At the PET-OMat-S (machine-learned potential) level, Zn₂Pb₂STe₃ (space group Pm) shows a Hill shear modulus of 15.53 GPa, a Hill Young's modulus E_H of 40.08 GPa, a ν_VRH of 0.290, a speed of sound (longitudinal, polycrystalline) of 2.861 km/s, a shear sound speed (polycrystalline) of 1.554 km/s and an elastic-constant Debye temperature T_D of 164.3 K.

According to DFT-LDA, Cs2RbRhF6 (space group R-3) (remark: doubtful: it includes the strain energy of another functional's geometry) has a heat of formation of -2.58 eV per atom.

At the SevenNet-l3i5 (machine-learned potential) level, ZnHf₂La (space group P4/mmm) shows a lowest optical-branch frequency at the BZ center (negative for an imaginary mode) of 60.20 cm⁻¹.

At the optPBE-vdW level, B₆P₂AsSb₃ (space group P3m1) shows a lowest optical-branch frequency at the BZ center (negative for an imaginary mode) of 62.29 cm⁻¹.

At the DFT (PBEsol) level, Ca4Ga6O13 (space group I-43m) shows a lowest optical-branch frequency at the BZ center (negative for an imaginary mode) of 50.24 cm⁻¹, a mean clamped-ion dielectric constant of 3.102, a direction-averaged n(0) of 1.761 and a linear birefringence (e-ray index minus o-ray index) of 0.000.

At the HSE06 hybrid DFT level, Al₃GaAsSb₃ (space group P3m1) (remark: doubtful: the gap is so narrow that the bands may be inverted) shows a CBM effective mass of 0.07 m_0.

At the r2SCAN+D3(BJ)-ATM level, Na₂KPOS₃ (space group Cm) shows a mean clamped-ion dielectric constant of 3.207 and a direction-averaged n(0) of 1.791.

At the HSE06 hybrid DFT level, LiNaS (space group P4₂/mmc) shows a density of 1.743 g/cm³, an average nearest-neighbor distance ⟨d_NN⟩ of 2.677 Å, an a of 4.373 Å, a lattice parameter c of 6.179 Å and a S-site bond length averaged over the 8 nearest neighbours of 2.677 Å.

At the EAM (force field) level, Zr4PdAu (space group Cmmm) shows a lowest optical-branch frequency at the BZ center (negative for an imaginary mode) of 46.53 cm⁻¹.

According to DFT (PBEsol), rock-salt TiN (space group Fm3̄m) has a near-Fermi-level density of states (DOS, window half-width ≈ 0.2 eV) of 0.399 states/eV per atom, a ⟨v_F⟩ of 7.349 10⁵ m/s, an unscreened plasma energy averaged over polarisation directions of 7.913 eV and an orientation-averaged ρλ product of 5.957 10⁻¹⁶ Ω m². In the lab, TiN (Fm-3m) shows a plasma energy of 7 eV.

According to r2SCAN meta-GGA, CaTi2Ir3 (space group P4/mmm) has an average volume per atom of 16.5 Å³/atom.

At the r2SCAN meta-GGA level, Cd2HgSe3 (space group Cm) shows an a of 7.534 Å, a unit cell dimension b of 4.354 Å, a lattice parameter c of 10.64 Å, a density of 6.304 g/cm³, an average nearest-neighbor distance ⟨d_NN⟩ of 2.660 Å and an average distance between Hg and its 4 nearest neighbours of 2.673 Å.